Calculated properties

1. β-Si3N4(0001) substrate with reactive-site densities of 6.0 NH2/nm² and 6.0 NH/nm², reaction N-SiH3* + NH3 + NH3 → N-SiH2(NH2)* + H2 + NH3 (co-reactant's ligand exchange; following N-H* + SiH3(NiPr2) → N-SiH3* + HNiPr2; the grafted Si is bonded to one NH of the surface), lateral cell area of 1.50 nm²: ωB97M-V//r2SCAN+rVV10 with a CCSD(T) cluster correction (remark: not checked against measurements) E_ads of both co-adsorbed molecules before reaction (negative if bound) -0.67 eV, energy change on going from the separated reactants to the separated products -0.49 eV, reaction energy to the adsorbed product state, referenced to the separated reactants, before desorption -0.89 eV, E_des (both gaseous products together) 0.40 eV
2. amorphous In-Ga-Zn oxide (In:Ga:Zn = 4:2:3), Zn atom (bonded to 5 O; 3.81 Å from the defect) at interstitial H (charge -1; as a hydroxyl; nearest metals In at 2.3 Å, In at 2.5 Å, Zn at 2.5 Å, In at 2.6 Å and In at 2.8 Å): r²SCAN (remark: not checked against measurements; a learned potential made the glass; metals trap two of the electrons, and in HSE06 such forms are almost never as stable as charge +1; without the cell's charged background, about 0.2 eV higher per unit of positive charge; with the core hole its sign may differ) initial-state ΔBE(Zn 1s) vs. the Zn mean in the defect-free film 0.10 eV, initial-state chemical shift of the Zn 1s XPS binding energy from the same atom's defect-free value 0.18 eV
3. V_N near the interfaces of SiO2 on polar-terminated GaN, 3.9 Å into GaN from interface 1, Ga-face GaN (0001) / SiO2, 4-fold Ga coordination: r²SCAN (remark: one site in one model; one charge is only metastable; the same calculation in HSE06 missed its lab check) (+2/+1) charge transition level above the VBM of GaN -0.04 eV, (0/-1) charge transition level above the VBM of GaN 2.37 eV
4. AsH3 on clean monoclinic HfO2(-111), adsorbed without dissociation, 0.76/nm²: r2SCAN+rVV10 (remark: not checked against measurements) adsorption energy, defined as E(adsorbate/surface) − E(surface) − E(free adsorbate) -0.64 eV
5. SiO2 on (001)-oriented Si (structure model 2), Si dangling bond (backed by three Si, a centre of the Pb family) near the interface, 1.2 Å into the Si from interface 2, total charge 0, reaction: Si• + H2 → Si-H + H: r²SCAN (remark: one path at one site in one model; the released atom ends up bonded, not free; only H's modes are counted; the same calculation in HSE06 missed its lab check) ZPE(TS) − ZPE(initial state), H isotope -0.085 eV, zero-point energy contribution to the forward reaction barrier for deuterium -0.060 eV, ZPVE correction to the reverse reaction barrier with H -0.098 eV, zero-point energy correction to the reverse barrier for deuterium -0.069 eV, ΔZPE of reaction for H 0.012 eV, zero-point energy contribution to ΔE of reaction, with deuterium 0.009 eV
6. the gas-phase reaction CH3C(CH2)NC(CH3)NCCH2 → CH3C(CH2)NCCH3 + CH2CN: CCSD(T)//PBE0-D3(BJ) (remark: not checked against measurements) ΔH_rxn at 298 K 228.3 kJ/mol
7. fragmentation pathway [BiF5]⁺ → BiF4 + [F]⁺ (gas phase): ωB97M-V//ωB97X-D3(BJ) (remark: not checked against measurements) energy of dissociation at 0 K 6.39 eV
8. coherent epitaxial Fe film on Au(111): r2SCAN+rVV10 (remark: this method missed its lab check on wetting) energy per atom to add ML 1, referenced to strain-free bulk metal (negative if wetting) 1.03 eV, energy per atom to add ML 2, referenced to strain-free bulk metal -0.04 eV, energy per atom to add ML 3, referenced to strain-free bulk metal 0.33 eV, Δγ for the first monolayer, bulk-metal reference 2.27 J m-2, average energy per atom to desorb the whole first monolayer as free atoms 3.85 eV, energy cost per atom of placing the first monolayer in the second layer, with the substrate's top layer above it -0.65 eV
9. gaseous Nb(NEt2)3⁺, doublet, rearranged, cation of: tris(diethylamido)niobium: ωB97X-D3(BJ) E_ZPE 11.443 eV
10. alpha-gallia, Fe_Ga: r²SCAN (remark: this charge state isn't settled) Fe–O nearest-neighbour bond length for charge +1 1.83 Å, Fe dopant offset from the lattice site at q = +1 0.06 Å
11. bare Cu(111), surface Cu atom (bonded to 9 Cu, and to N of the adsorbate; 0.2 Å above the adsorbate-free surface's top heavy atom) beside intact adsorbed HNMe2, coverage 1.14 per nm²: r2SCAN on r2SCAN+rVV10 geometries initial-state Bader charge of Cu (no core hole) 0.16 e, Bader charge on core-ionised Cu, counting the hole's positive charge 0.66 e
12. aqueous reaction H2O + H6O9Si3 (SMILES O[Si]1(O)O[Si](O)(O)O[Si](O)(O)O1) → Si(OH)3(OSi(OH)2(OSi(OH)3)), 1 molar in pure water, molecules treated as undissociated, explicit solvent omitted: LC-ωPBE-D3(BJ)/SMD//B3LYP-D4 (remark: checked against only a few measurements) free energy of reaction ΔG_r (T = 25 °C) 23.6 kJ/mol
13. a-TiO2 (4.1 OH/nm²) after the reaction O-H* + Ru(tmm)(CO)3 → O-Ru(CO)3(tmm·H)*, reaction Ru(CO)3(tmm·H)* + H2 → Ru(CO)2(tmm·H)(H2)* + CO, slab cell with a surface area of 1.46 nm²: r2SCAN+rVV10 (remark: not checked against measurements; one patch of a glass that a learned potential made) reaction energy to the adsorbed products, relative to the separated reactants 0.89 eV, ΔE_r for non-interacting reactants going to non-interacting products 1.08 eV, desorption energy of the gaseous by-product 0.19 eV
14. a single Ru adatom on Mo(110) with Sb in a quarter of its top layer: r2SCAN+rVV10 (remark: not checked against measurements; the adatom is partly embedded, or the surface buckles under it; the added element's arrangement is assumed) hopping diffusion barrier E_hop along the lowest-barrier direction 1.085 eV, barrier for replacement of a surface-layer atom by the adatom (exchange process) 0.271 eV
15. NbI2* → NbI* + I* on the Si-terminated NbSi2(10-12) surface: harmonic transition-state theory on optB88-vdW//rev-vdW-DF2 (remark: the same calculation in rev-vdW-DF2 missed its lab check on barriers; the surface itself rearranges) 200 °C forward rate constant, log10(k/s⁻¹) 8.8, 300 °C forward rate constant, log10(k/s⁻¹) 9.5, 400 °C forward rate constant, log10(k/s⁻¹) 10.0
16. reaction Ru(dmpd)* + O* → Ru* + CH3C(CH2)CHC(CH3)CH2O* on Ru(0001), dmpd: 2,4-dimethylpentadienyl: harmonic transition-state theory on r2SCAN+rVV10//rev-vdW-DF2 (remark: the same calculation in rev-vdW-DF2 missed its lab check on barriers; the saddle is only one stage's, and another may be higher; DFT didn't follow the whole path; the saddle is mainly another motion than the bond's breaking) common logarithm of the rate constant of the forward reaction in s⁻¹ per site, at 200 °C and unit coverages -14.1, common logarithm of the rate constant of the forward reaction in s⁻¹ per site, at 300 °C and unit coverages -9.5, common logarithm of the rate constant of the forward reaction in s⁻¹ per site, at 400 °C and unit coverages -6.2, log10(k_rev/s⁻¹) at 300 °C, per site at unit coverages -0.6
17. (La, Mo) co-doped anatase TiO2 (2 La_Ti + 1 Mo_Ti in 8 f.u.), stress-free P1 cell, most stable atomic arrangement found, axes from the ideal anatase lattice (a ≤ b), evaluated for a single domain at 0 K with strain clamped: r2SCAN+rVV10 with PBEsol's Born charges and ε∞ (remark: this method missed its lab check; the anatase cell is probably only metastable; the anatase cell is partly reconstructed) effective dielectric constant along the a axis over a ±1 MV/cm field range 40.8, field-induced polarization along a at 1 MV/cm (stiffer sense) 3.07 μC cm⁻², W_st (1 MV/cm, E ∥ a, stiffer sense) 1.47 J/cm³, P_ind at 1 MV/cm along the more polarizable of +a and −a 3.98 μC cm⁻², energy storage density at 1 MV/cm along the a axis, in the softer sense 2.03 J/cm³
18. amorphous indium gallium zinc oxide with an atomic ratio of In:Ga:Zn = 1:1:2, O atom (bonded to 1 In and 3 Zn; 3.68 Å from the defect) at an O vacancy (charge +2; the missing O was bonded to 1 In, 1 Ga and 2 Zn; nearest metals Zn at 1.8 Å, In at 2.3 Å, Zn at 2.5 Å, Zn at 3.0 Å and Ga at 3.1 Å): HSE06 on r2SCAN geometries (remark: such values missed their lab check; a learned potential made the glass; includes a lasting rearrangement of the glass) electric quadrupole coupling constant C_Q of the O-17 nucleus 2.31 MHz
19. gas-phase reaction FeBr → Fe + Br: a collision-limit estimate on ωB97M(2)//PBE0-D3(BJ) (remark: not checked against measurements; a ground state's spin is unsure) log10(k∞,max/s⁻¹) at 200 °C -17.2, log10(k∞,max/s⁻¹) at 300 °C -11.6, log10(k∞,max/s⁻¹) at 400 °C -7.7
20. protonolysis reaction GeCl4(g) + N2H4(g) → GeCl3NHNH2(g) + HCl(g): ωB97X-D3(BJ) molar reaction entropy Δ_rS at T = 298 K and p = 1 bar 5.1 J/(mol K), zero-point energy difference (products minus reactants) -11.6 kJ/mol
21. Hf–O bond cleavage in Hf(OH)3-OHf(OH)3 (a cluster model of HfO2) by Cl⁻ in aqueous solution, explicit solvation by 3 further H2O, 1 mol dm⁻³ etchant, mechanism in which the metal first coordinates the new ligand: ωB97M-V/SMD//B3LYP-D4 (remark: this method missed its lab check; the change with temperature is unreliable; the metal has fewer neighbors than in many solids, so may react far more easily than its film; the metal may hold too few waters; ωB97M-V's barriers on metals are below measured ones; forms with a further bridge, which can be much lower, were left out) activation free energy at 80 °C (largest rise from the reactants or any earlier minimum) 65.3 kJ/mol, log10 k (Eyring, per bond, k in s⁻¹, 80 °C, 1 M etchant) 3.2
22. the gas-phase reaction Mo(NEtMe)5 → Mo(NEtMe)4 + NEtMe: ωB97M-V//PBE0-D3(BJ) (remark: not checked against measurements) reaction enthalpy for bond cleavage at 298 K 108.8 kJ/mol, Δ_rG (298 K, 1 bar) 45 kJ/mol, Δ_rG (500 K, 1 bar) 4 kJ/mol, Δ_rG (700 K, 1 bar) -36 kJ/mol
23. reaction AlH(N(CH3)2)2* → AlH(N(CH3)2)* + N(CH3)2* on Al/Rh-terminated RhAl(110): rev-vdW-DF2 d(Al–N) at the transition state for the bond being cleaved 2.68 Å, rigid-slab imaginary frequency at the first-order saddle point, given as a positive number 158 cm⁻¹, net charge on the adsorbate at the saddle point (Bader partitioning) 0.21 e, ΔZPE‡ (forward) -0.07 eV
24. a-SiO2 with a surface OH coverage of 4.1 per nm², reaction O-[C5H13O2Si]* + MoF6 → O-MoF5* + [C5H13O2Si]F at a full inhibitor layer of trimethoxy(propyl)silane (bound by Si(nPr)(OMe)3 + H* → SiC5H13O2* + CH4O; 2.8 per nm²), less one molecule per cell,, slab cell with a surface area of 1.45 nm²: r2SCAN+rVV10 (remark: not checked against measurements; one patch of a glass that a learned potential made; the separated products may be too high; the slab has a lower form) ΔE_r for non-interacting reactants going to non-interacting products 0.00 eV
25. orthorhombic Rh2Si(111) surface in Pnma, outer planes as cut: Rh/Si/Si/Rh at depths of 0.0/0.1/0.3/0.9 Å, axes: 5.5 × 3.9 × 7.4 Å: RPBE//rev-vdW-DF2 (remark: not checked against measurements) surface energy per unit area 1.85 J m-2
26. an isolated pair of neutral Mg and Rh atoms, lowest electronic state found, classical scattering by the repulsive part of the potential, by centre-of-mass energy: scalar-relativistic CCSD(T) (remark: not checked against measurements) diffusion cross section at 100 eV 3.51 Å², diffusion cross section at 300 eV 2.10 Å², diffusion cross section at 1000 eV 1.04 Å², diffusion cross section at 3000 eV 0.495 Å²
27. amorphous InGaZnO4 (cooled at 270 K/ps), O atom (bonded to 2 In and 2 Ga; 3.58 Å from the defect) at interstitial H (charge +1; as a hydroxyl; nearest metals Zn at 2.3 Å, In at 2.6 Å, Ga at 2.6 Å, Zn at 2.7 Å and In at 3.0 Å): r²SCAN (remark: not checked against measurements; a learned potential made the glass; without the cell's charged background, about 0.2 eV higher per unit of positive charge; with the core hole its sign may differ) initial-state ΔBE(O 1s) vs. the O mean in the defect-free film -0.01 eV, initial-state chemical shift of the O 1s XPS binding energy from the same atom's defect-free value 0.06 eV
28. amorphous indium gallium zinc oxide with an atomic ratio of In:Ga:Zn = 2:1:2, H on metal at an O vacancy holding two H (charge 0): r²SCAN (remark: such values missed their lab check, which had only other elements; a learned potential made the glass; some sites include a lasting rearrangement of the glass) magnitude of the ²H NQCC C_Q, 8-site average 0.065 MHz, smallest absolute ²H quadrupole coupling constant C_Q among 8 sites 0.027 MHz, upper end of the range of ²H C_Q magnitudes at 8 sites 0.087 MHz, site-to-site variation in the absolute ²H quadrupole coupling constant C_Q (1σ, 8 sites) 0.019 MHz
29. CaTiO3 (perovskite, 8 f.u. cell, 1 Sc in place of Ti, 1 F in place of O), relaxed to zero stress, lowest-energy configuration sampled, SG P1: r2SCAN+rVV10 (remark: not checked against measurements) calculated band gap 2.84 eV
30. uncovered (111) face of rhodium, C atom (bonded to H and 2 C, and to 3 Rh of the surface) of intact adsorbed MgCp2, at a coverage of 1.01/nm²: r2SCAN+rVV10 (remark: partly dissociated, with a bond stretched by over 18%; at best metastable, as a reacted form is lower) d_C-H 1.13 Å, d_min(C–C) 1.45 Å, longest C–C bond length 1.46 Å, distance from C to the nearest surface Rh atom 2.21 Å, longest adsorbate–surface C–Rh bond 2.53 Å, z coordinate relative to the highest non-hydrogen atom of the slab without adsorbate 1.9 Å
31. perovskite DyAlO3, stress-free, space group Pnma, pseudocubic axes a ≤ b ≤ c: PBEsol on r2SCAN+rVV10 geometries (remark: this method missed its lab check) electronic contribution to the permittivity along a 4.11, ε_∞ (E ∥ b) 4.23, high-frequency dielectric constant along c 4.23
32. amorphous In-Zn mixed oxide with a molar In-to-Zn ratio of 1:3, O atom (bonded to 1 In and 3 Zn; to 4 Zn without the defect; 3.71 Å from the defect) at an O vacancy holding one H (charge -1; as H on metal; the missing O was bonded to 1 In and 3 Zn; nearest metals Zn at 1.5 Å, Zn at 1.8 Å, In at 2.0 Å, Zn at 2.5 Å and Zn at 3.1 Å): r²SCAN (remark: such values missed their lab check; a learned potential made the glass; it may ionize in a larger cell; metals trap two of the electrons, and in HSE06 such forms are almost never as stable as charge +1) electric quadrupole coupling constant C_Q of the O-17 nucleus 3.33 MHz, EFG tensor asymmetry 0.31